Computed values

With DFT-HSE06, we obtain for a 2D sheet of ScGeBiTe$_4$ (in-plane strain: +3%, biaxial) (remark: doubtful) an electron affinity (EA) of 5.20 eV. Calculations on a 2D sheet of ordered SnSe$_{0.5}$Te$_{0.5}$ (in-plane strain: -2.4%, biaxial) with DFT-r2SCAN yield an electron affinity (EA) of 3.49 eV.